Formula; Symmetry; Case; Method; Remark; Result
hafnium titanium carbide (Hf3TiC4); Cmmm, orthorhombic; Nb atom occupying a Hf lattice site (site 2 of 2), 16.7% Nb; revTPSS; -; density of electronic states g(E) within roughly 0.4 eV on either side of the Fermi level 0.184 states/eV per atom
tantalum molybdenum sulfide (TaMoS4); P-6m2, hexagonal; -; r²SCAN+rVV10; -; density of electronic states g(E) within roughly 0.4 eV on either side of the Fermi level 0.320 states/eV per atom
PdPt3Ge2Si2; Pm; -; PBEsol; -; "density of electronic states g(E) within roughly 0.4 eV on either side of the Fermi level 0.252 states/eV per atom; excess enthalpy over a mechanical mixture of Pmc21 Pt2GeSi and Pmc21 Pd2GeSi -4.580 meV atom⁻¹"
tantalum tungsten sulfide (TaWS4); P-6m2, hexagonal; Nb atom occupying a Ta lattice site, 1 in 4; PBE+D3(BJ); -; density of electronic states g(E) within roughly 0.4 eV on either side of the Fermi level 0.335 states/eV per atom
HfZrW4; F-43m; -; PBEsol; -; density of electronic states g(E) within roughly 0.4 eV on either side of the Fermi level 0.483 states/eV per atom
intermetallic MgZn; Amm2, orthorhombic; -; rSCAN; -; density of electronic states g(E) within roughly 0.4 eV on either side of the Fermi level 0.272 states/eV per atom
TaW3GeSi7; Cm, monoclinic; -; LDA; -; density of electronic states g(E) within roughly 0.4 eV on either side of the Fermi level 0.225 states/eV per atom
L11 NiCu; R-3m, rhombohedral; -; PBEsol; doubtful; density of electronic states g(E) within roughly 0.4 eV on either side of the Fermi level 0.925 states/eV per atom